Simulation summary

1. GaN(10-10), with one NH2 on each top Ga and one H on each top N, surface N atom (bonded to 3 Ga, and to Ga of the adsorbate; 1.7 Å below the adsorbate-free surface's top heavy atom) beside the adsorbed product of the step N-GaMe2* + NH3 → N-GaMe(NH2)* + CH4 (earlier: GaMe3 binds at N-H and loses Me as CH4), coverage 1.01 per nm²: r2SCAN+rVV10 (remark: the product may have lower forms) shortest N-Ga bond distance 1.93 Å, max. N-Ga bond distance 1.95 Å, N–Ga bond length to the adsorbate 1.97 Å